Computed values

reaction Ru(cod)* + O* → Ru(cyclo[CCH2CH2CHCHCH2CH2CH])* + OH* on Ru(0001), cod: 1,5-cyclooctadiene by rev-vdW-DF2 => C-H distance in the transition state (breaking bond) 1.40 Å, H-O distance in the transition state (forming bond) 1.28 Å, magnitude of the transition state's imaginary frequency (rigid slab) 1485 cm-1, net Bader charge on the adsorbate in the transition state -0.63 e, zero-point correction to the forward barrier -0.16 eV